Compound; Symmetry; Case; Theory; Remark; Result
orthorhombic Pt4Se3SO16; Imm2, No. 44; -; DFT (PBEsol); -; volume 11.7 Å3/atom
monoclinic HfSn3S7Se; Cm, No. 8; Sb substitutional on S (Sb(S)) (site 5 of 7), 1 in 14; DFT (r2SCAN); doubtful: it includes the strain energy of another functional's geometry; substitution energy E_sub 2.29 eV
tetragonal VPd9Al2; P4/mmm, No. 123; Co substitutional on Pd (Co(Pd)) (site 1 of 4), 1 in 36; MACE-MPA-0 (machine-learned potential); -; substitution energy E_sub 0.45 eV
Cs2PbCl2Br2; I4/mmm; (100) surface, 8.4 Å film; r²SCAN+SOC; -; ionization energy 5.52 eV
hexagonal TbGa2; P6/mmm, No. 191; (11-20)-oriented surface, 4.2 Å film; DFT (r2SCAN); doubtful: the cell isn't fully relaxed; magnetization M 2.12 μB/atom
FeCo3Ni8; P-31m; (10-10) surface, 7.4 Å film; hybrid DFT (HSE06); doubtful: the cells may be in different spin or electronic states, so their differences needn't come from the stated change; magnetization M 1.36 μB/atom
tetragonal CaCu6Si2; P4/mmm, No. 123; neutral antisite Ca on the Si sublattice (Ca(Si)), 36-atom cell, from the pure elements; hybrid DFT (HSE06); doubtful: it includes the strain energy of another functional's geometry; E_form 3.44 eV
hexagonal RhAl3; P6_3/mmc, No. 194; (0001)-oriented surface, 15.5 Å film; WC; -; electronic DOS in a window of about ±0.2 eV centered on the Fermi energy 0.480 states/eV per atom
rhombohedral ordered In0.2Ga0.8P0.2Sb0.8; R3m, No. 160; (11-20)-oriented surface, 4.3 Å film; hybrid DFT (HSE06); doubtful: it includes the strain energy of another functional's geometry; specific surface energy 0.36 J/m²
tetragonal Cr5Ir; P4/mmm, No. 123; (110)-oriented surface, 6.0 Å film; optB88-vdW; doubtful; theoretical band gap 0.00 eV
monoclinic MgZn5SSe5; Pm, No. 6; -; DFT (r2SCAN); -; "theoretical largest energy gap near the Fermi level 2.079 eV; theoretical energy gap between occupied and unoccupied states 2.079 eV"
K4Ag2SbBi; Amm2; neutral Ag vacancy, 32-atom cell, from the pure elements; r²SCAN+D3(BJ); doubtful; E_form 0.92 eV